First-principles data

With linear response in r2SCAN, we obtain for MgAl in Pmma (spin-orbit: if heavy) an electron-phonon coupling λ of 0.42.
With linear response in r2SCAN, we obtain for BaZnGa in P6/mmm (spin-orbit: if heavy) an electron-phonon coupling λ of 0.54.
With linear response in r2SCAN, we obtain for ScBeB2 in P-3m1 (spin-orbit: if heavy) an electron-phonon coupling λ of 0.52.
Calculations on Zr2Nb4In in I4/mmm with linear response in PBEsol yield an electron-phonon coupling λ of 1.06.
With linear response in PBEsol, we obtain for Zr3Mo3SiC5 in R3m an electron-phonon coupling λ of 0.90.
Calculations on Ti2MoC2 in C2/m with linear response in r2SCAN yield an electron-phonon coupling λ of 0.51.